r2SCAN meta-GGA predicts that an O atom (bonded to 2 In, 1 Ga and 1 Zn; to 2 In and 1 Ga without the defect; 3.32 Å from the defect) at an O vacancy (charge 0; the missing O was bonded to 2 In and 1 Ga; nearest metals In at 1.5 Å, Ga at 1.9 Å, Zn at 3.0 Å, In at 3.1 Å and Ga at 3.4 Å) in InGaZnO₄ in a low-density amorphous state at 4.75 g/cm³ (remark: such values missed their lab check; a learned potential made the glass; includes a lasting rearrangement of the glass) has a ¹⁷O quadrupole coupling C_Q (eQV_zz/h) of 3.48 MHz and an electric field gradient asymmetry parameter of 0.58.